Computed values

GGA-PBEsol predicts that Co3NiTi2 (Amm2) has an E_form of -0.31 eV per atom.

SevenNet-l3i5 (machine-learned potential) predicts that Tl-2201 (Tl2Ba2CuO6) (I4/mmm) has an E_form of -1.41 eV per atom.

rev-vdW-DF2 gives BiMnO3 (R3m) an E_form of -1.58 eV per atom.

PET-MAD-S 1.6 (machine-learned potential) gives B3Al2P5 (R3m) an E_form of -0.30 eV per atom.

PBE+U gives Rb2Mn2Ge2O7 (P-31m) an E_form of -2.07 eV per atom.

GGA-PBEsol gives In4GaAl2P7 (R3m) an E_form of -0.31 eV per atom.

SevenNet-l3i5 (machine-learned potential) predicts that Pb3SSeTe (P3m1) has an E_form of -0.50 eV per atom.

GGA-PBEsol gives Ag7MnAs4 (P-42m) (remark: doubtful: it includes the strain energy of another functional's geometry) an E_form of 0.20 eV per atom.

GGA-PBE predicts that ordered W0.5Mo0.5GeSi (Amm2) has an E_form of -0.20 eV per atom.

PET-MAD-S 1.6 (machine-learned potential) predicts that copper indium telluride (CuInTe2) (R-3m) has an E_form of -0.18 eV per atom. In the lab, CuInTe2 (I-42d) shows a formation enthalpy of -107.1 kJ/mol.

PBE+U gives strontium indium vanadium oxide (SrInVO4) (Pnma) an E_form of -2.54 eV per atom.

PBE+U predicts that sodium strontium manganese fluoride (NaSrMnF6) (C2/c) has an E_form of -3.34 eV per atom.